Ru at the Σ11 (113)[1-10] STGB in bcc Mo, 1 solute atom per 0.99 nm²
functional: PBEsol
remark: only its sign in r2SCAN was checked against measurements
free-surface minus interface segregation energy per solute atom (Rice-Wang, negative = embrittling), with the most stable site on either fracture surface: 0.10 eV

amorphous In-Ga oxide (In:Ga = 1:2), In atom (neighbours O at 2.05, 2.09, 2.11 and 2.11 Å; nearest metal Ga at 3.18 Å; 4.82 Å from the defect) at an O vacancy holding one H (charge 0; as H on metal; the missing O was bonded to 1 In and 2 Ga; nearest metals Ga at 1.8 Å, In at 2.2 Å, Ga at 2.3 Å, Ga at 3.3 Å and Ga at 3.7 Å)
functional: r2SCAN
remark: a learned potential made the glass; this form is never the stable one in HSE06
s-like net spin within the atom's PAW radius: 0.003 electrons
p-projected spin density integrated over the atomic PAW sphere: 0.006 electrons
local d spin magnetization in the PAW sphere: 0.007 electrons

wurtzite ZnO, vacancy–Ag defect pair (V_{O}–Ag_{Zn}), charge +2, spin 1/2, about Cs symmetry, nucleus: O with 4 Zn at 1.96 to 1.97 Å, 5.19 Å from the atom with the most spin
functional: DD-PBE0 on HSE06 geometries
¹⁷O hyperfine coupling (A_xx + A_yy + A_zz)/3: -2.09 MHz
electron–nuclear dipolar coupling constant T for ¹⁷O (A∥ = A_iso + 2T): -2.00 MHz
oxygen-17 quadrupole coupling constant (QCC): -0.64 MHz
spin density integrated over the atom's Voronoi cell: 0.011 electrons

Ga DB backed by three As atoms near the GaAs(110)/HfO2 interface, 1.0 Å into the GaAs from interface 2, the lower (110) face of GaAs against HfO2, total charge 0, reaction: Ga• + H2O → Ga-OH + H
functional: LC-ωPBE
remark: one path at one site in one model; the dangling bond's spin starts on another atom; the released atom ends up bonded, not free; not checked against measurements
reverse reaction barrier: 1.27 eV

Ir-doped Ru(10-10) (one substitutional dopant, site 4.6 Å below the surface)
functional: RPBE on rescaled rev-vdW-DF2 geometries
remark: the same calculation in rev-vdW-DF2 missed its lab check on pure metals
energy to replace one ruthenium atom with iridium using the elemental solids as reservoirs: -0.24 eV

hydroxylated (101) face of α-cristobalite SiO2 with 4.9 OH nm⁻² present as single silanols, band of the bend of OH bonded to Si (mixed with the Si-O stretch of OH bonded to Si; the higher in wavenumber of 2 such; 2 modes per cell) at the reacting site after the step Zn-O-H* + HfCl4 → Zn-O-HfCl3* + HCl (earlier: ZnMe2 binds at O-H and loses Me as CH4, then H2O replaces the grafted group's Me with OH, releasing CH4), computational cell 1.6 nm² in area
functional: r²SCAN+rVV10
remark: not checked against measurements; the product may have lower forms
surface-normal component of the infrared intensity per cell: 7.1 km/mol

isolated Bi adatom on the bare GaN(10-10) surface
functional: transition-state theory on rev-vdW-DF2 with r²SCAN+rVV10's prefactor
remark: the same calculation in r2SCAN+rVV10 missed its lab check on barriers
k_hop,2 per path, second-easiest direction (T = 25 °C): 6.8e-12 s⁻¹
k_hop,2 per path, second-easiest direction (T = 100 °C): 5e-07 s⁻¹
k_hop,2 per path, second-easiest direction (T = 250 °C): 0.17 s⁻¹
k_hop,2 per path, second-easiest direction (T = 400 °C): 200 s⁻¹

amorphous 3:1:1 indium-gallium-zinc oxide, O atom (bonded to 2 In, 1 Ga and 1 Zn at 1.86 to 2.22 Å), pristine structure from quench run 6
functional: HSE06 on r²SCAN geometries
remark: such values missed their lab check; a learned potential made the glass
¹⁷O quadrupole coupling constant (C_Q): -2.03 MHz

zinc-blende BN, H–Si defect pair (H_{i}–Si_{B}), +1 charge state, S = 1/2, near-C3v symmetry
functional: DD-PBE0 on HSE06 geometries
remark: this charge is never the stable one
total spin population on the B atoms: 0.10 electrons
total spin population on the H atoms: 0.47 electrons
total spin population on the N atoms: 0.40 electrons
total spin population on the Si atoms: 0.03 electrons

the reaction SiHCl3* → SiCl3* + H* on Si-terminated Mo3Si(110) precovered with 8.9 Si per nm², 1.35 nm² cell
functional: RPBE//rev-vdW-DF2
E_TS − E(gas-phase reactant): 1.12 eV

bare monoclinic HfO2(-111), Si atom (in I3Si; bonded to 3 I, and to O of the surface) of reacted SiI4 (split into I3Si (on Hf and O) and I (on Hf)), coverage 0.76 per nm²
functional: r²SCAN ΔSCF on r²SCAN+rVV10 geometries
remark: not checked against measurements; other products may be lower
Si 2p3/2 core-level shift with respect to Si bound to 4 I atoms in gaseous SiI4: -0.69 eV
Si 2p3/2 XPS shift due to initial-state effects, relative to Si with 4 bonded I neighbors in SiI4 vapor: 0.00 eV
final-state term of ΔBE(Si 2p3/2) vs. gas-phase SiI4 (reference Si bonded to 4 I): -0.69 eV

wurtzite AlN, Ge–Be defect pair (Ge_{Al}–Be_{Al}), charge +1, spin 1/2, about C1 symmetry, nucleus: Al with 4 N at 1.87 to 1.90 Å, 1.89 Å from the atom with the most spin
functional: PBEsol on HSE06 geometries
quadrupole coupling constant C_Q(²⁷Al): 4.79 MHz
spin density integrated over the atom's Voronoi cell: 0.000 electrons